DFT-LDA gives polar Pca2₁ HfO₂ with cation-site fractions of 6.25% Ba and 6.25% W (stress-free, one quasi-random Hf28Ba2W2O64 cell) (remark: not checked against measurements; uncertain, as one strain is very soft) a Hill bulk modulus of 210 GPa and a Hill shear modulus of 99 GPa.
r²SCAN+rVV10 gives polar Pca2₁ Hf₀.₅Zr₀.₅O₂ with cation-site fractions of 6.25% Ba and 12.5% Nb (stress-free, one quasi-random Hf13Zr13Nb4Ba2O64 cell) (remark: not checked against measurements) a Hill bulk modulus of 183 GPa and a Hill shear modulus of 96 GPa.